Calculated properties

We ran MS1 on NiAs-type AlAs (P6_3/mmc) and found that its density of states within about 0.2 eV of the Fermi level is 0.161 states/eV per atom and its mean Fermi velocity is 7.474 10⁵ m/s.